Computed values

According to DFT-PBEsol, LaRhGe(001) surface (C2/m, monoclinic) (15.6 Å thick film) has a density of states within about 0.2 eV of the Fermi level of 0.515 states/eV per atom. At the r2SCAN+SOC level, CaYPt2(010) surface (Amm2, orthorhombic) (9.6 Å thick film) shows a density of states within about 0.2 eV of the Fermi level of 0.537 states/eV per atom. At the DFT-HSE06 level, the point defect Cu_Cd (site 3 of 5) in MgCd5S4Te2 (Cm, monoclinic) (sublattice concentration 1/15) shows a calculated widest gap near the Fermi level of 1.296 eV and a calculated gap between filled and empty levels of 0.000 eV. At the RS-DDH level, SrAlNbO5 (C2/c) shows a calculated widest gap near the Fermi level of 5.529 eV and a calculated gap between filled and empty levels of 5.529 eV. According to r2SCAN+rVV10, the point defect Ti_V (site 2 of 3) in V2Se3 (Cm, monoclinic) (sublattice concentration 1/12) has a calculated gap between filled and empty levels of 0.084 eV. At the r2SCAN+rVV10 level, Ta3Co6AsP5 (P31c, trigonal) (dopants far apart) (remark: doubtful: it includes the strain energy of another functional's geometry) shows an interaction energy of the pair (negative for attraction) of -0.035 eV. According to sX-LDA, GaAl2B2N5(010) surface (Imm2, orthorhombic) (7.1 Å thick film) has a calculated smallest direct gap of 2.440 eV. At the DFT-HSE06 level, NiAgAl3 (R3m, rhombohedral) shows a density of states within about 0.2 eV of the Fermi level of 0.340 states/eV per atom. According to DFT-HSE06, Sc2Cu3 (I4/mmm, tetragonal) has a volume of 16.2 Å³/atom. At the DFT-r2SCAN level, TlMnAsI6(11-20) surface (P312, trigonal) (7.3 Å thick film) shows a largest spin moment on one atom of 4.370 μB. At the r2SCAN+D3(BJ)-ATM level, Sc3Rh2Ag(110) surface (P4/mmm, tetragonal) (6.8 Å thick film) shows a calculated band gap of 0.00 eV. According to DFT-HSE06, the point defect Hg_Al (8-fold site) in BaGa4Al3 (P4/mmm, tetragonal) (sublattice concentration 1/12) has a density of states within about 0.4 eV of the Fermi level of 0.255 states/eV per atom. According to DFT-HSE06, a neutral Se vacancy (next to 2 Mo and 1 Pt) in a sheet of PtVMoSe6 (27-atom cell) (remark: doubtful) has a work function of 5.58 eV. According to DFT-PBEsol, the point defect Sn_B in CuBS2 (I-42d, tetragonal) (sublattice concentration 1/8) (remark: doubtful) has a substitution energy of 2.32 eV. At the r2SCAN+rVV10 level, the point defect As_Te (site 2 of 3) in Cd3SeTe2 (C222, orthorhombic) (dopant: As, 12.5%) (remark: doubtful) shows a net spin moment of the cell of 0.222 μB and a largest spin moment on one atom of 0.090 μB. At the DFT-r2SCAN level, Cr substituting for Al in Sr2AlNbO6 (Fm-3m) (1 in 4) shows a net spin moment of the cell of 3 μB and a largest spin moment on one atom of 2.431 μB. At the DFT-HSE06 level, BaMgAu(100) surface (P4/nmm, tetragonal) (13.4 Å thick film) (remark: doubtful: it includes the strain energy of another functional's geometry) shows a surface energy of 0.60 J/m2. According to r2SCAN+SOC, YAu2Ga2(100) surface (P4/nmm, tetragonal) (6.4 Å thick film) has a calculated band gap of 0.00 eV. At the GAM level, the (10-10) surface of Pd7Cu4Ga (P-3m1) (3.7 Å film) (remark: doubtful: it includes the strain energy of another functional's geometry) shows a surface energy of 1.34 J/m2. According to DFT-HSE06, the point defect Rb_Cs in CsCaHF2 (P4/mmm, tetragonal) (sublattice concentration 1/8) has a calculated widest gap near the Fermi level of 5.497 eV and a calculated gap between filled and empty levels of 5.497 eV. At the DFT-r2SCAN level, Cd substituting for Tl in KTl2TaSe4 (I-42m) (12.5% Cd) shows a calculated gap between filled and empty levels of 0.332 eV. At the r2SCAN+SOC level, the neutral point defect V_Ni (site 2 of 3) in Ni3Sb (I4/mmm, tetragonal) (supercell of 32 atoms) shows a density of states within about 0.4 eV of the Fermi level of 0.754 states/eV per atom. At the DFT (LDA) level, InNiBi (F-43m, cubic) shows a lowest optical phonon at the zone centre (negative if imaginary) of 126.4 cm⁻¹. According to DFT-HSE06, the point defect H_O (6-fold site) in tetragonal SrTiO3 (sublattice concentration 1/24) (remark: doubtful) has a net spin moment of the cell of 0.500 μB and a largest spin moment on one atom of 0.056 μB. At the DFT-r2SCAN level, ordered Zn0.2Cd0.8Se0.2S0.8 (P1, triclinic) shows an energy of formation of -0.81 eV/atom. At the WC level, the (110) surface of VPt8 (I4/mmm) (17.6 Å film) shows a density of states within about 0.2 eV of the Fermi level of 1.078 states/eV per atom. At the DFT-PBEsol level, the neutral point defect V_Bi (site 1 of 2) in Bi2InFeO6 (R3, rhombohedral) (supercell of 30 atoms) (remark: doubtful: the moment doesn't fit the electron count, so bands are partly filled on this k-mesh) shows a net spin moment of the cell of 11.81 μB and a largest spin moment on one atom of 3.835 μB. At the DFT-HSE06 level, Ag3AsS4 (Pmn21, orthorhombic) shows a calculated gap between filled and empty levels of 1.651 eV. According to DFT-PBEsol, Cr substituting for Pt (4-fold site) in Pt2Si (P31m) (1 in 18) has a substitution energy of 1.35 eV. According to PET-MAD-S 1.6 (machine-learned potential), Li2TlAsS4 (I-42m, tetragonal) has a bulk modulus of 31 GPa. According to DFT-PBEsol, LaCu2P2(100) surface (I4/mmm, tetragonal) (7.7 Å thick film) has a density of states within about 0.2 eV of the Fermi level of 0.313 states/eV per atom. At the DFT-HSE06 level, Co6PtNi2Al3 (C2/m, monoclinic) (remark: doubtful: the cells may be in different spin or electronic states, so their differences needn't come from the stated change) shows a density of states within about 0.4 eV of the Fermi level of 0.288 states/eV per atom, a spin polarisation near the Fermi level of -14.94 % and a largest spin moment on one atom of 1.994 μB.